| crystal | case | theory | remark | harmonic wavenumber [cm-1] | harmonic wavenumber with D in place of H [cm-1] |
|---|---|---|---|---|---|
| α-cristobalite SiO2(101) with 4.9 single silanols per nm² | band of the O-H stretch of weakly hydrogen-bonded OH bonded to Si (the lower in wavenumber of 2 such; one mode per cell) at the reacting site before the step O-H* + Si(nPr)Cl3 → O-Si(nPr)Cl2* + HCl, 1.6 nm² cell | r2SCAN+rVV10 | such values missed their lab check in r2SCAN+rVV10 | 3697 | 2693 |